With r²SCAN ΔSCF on r²SCAN+rVV10 geometries, we obtain for a surface Ir atom (bonded to 9 Ir, and to C of the adsorbate; 0.2 Å above the adsorbate-free surface's top heavy atom; one of 2 alike) beside the adsorbed product of the step ZnEt* → Zn* + Et* (earlier: ZnEt2 dissociates at its bond to Et) on Ir(111) (clean surface) (coverage 0.98 per nm²) (remark: its lab check passed, but had no case like this; the product may have lower forms) an Ir 4f7/2 binding energy (referenced to the Fermi level, calibrated to one measured line) of 60.48 eV, a ΔBE(Ir 4f7/2) vs. the substrate peak of -0.33 eV, an initial-state term of ΔEB(Ir 4f7/2) relative to the substrate line of -0.44 eV and a final-state component of the Ir 4f7/2 CLS (referenced to the substrate line) of 0.11 eV.
With HSE06 ΔSCF on r²SCAN+rVV10 geometries, we obtain for an Ir atom (in C8H12Ir; bonded to 4 C, and to 2 O of the surface) of the adsorbed product of the step O-H* + Ir(EtCp)(cod) → O-Ir(cod)* + EtCpH (cod = 1,5-cyclooctadiene) on α-cristobalite SiO2(101) with 4.9 single silanols per nm² (coverage 0.61 per nm²) (remark: its lab check passed, but had no case like this; its calibration, in a metal, may not carry over; the product may have lower forms; less sure for a transition metal in a compound) an Ir 4f7/2 binding energy (referenced to the vacuum level of the adsorbate-free surface, calibrated to one measured line) of 66.43 eV.